{"compound": "hydroxylated monoclinic HfO2(001), with 7.6 bridging OH per nm²", "system": "surface O atom (bonded to 2 Hf, and to Cl of the adsorbate; level with the adsorbate-free surface's top heavy atom) beside reacted ClF3 (split into ClF2 (on Hf and O) and F (on Hf)), coverage 0.95 per nm²", "method": "r2SCAN+rVV10", "remark": "other products may be lower", "shortest bond length O-Hf [Å]": 2.28, "longest bond length O-Hf [Å]": 2.30, "bond length O-Cl (to the adsorbate) [Å]": 1.59}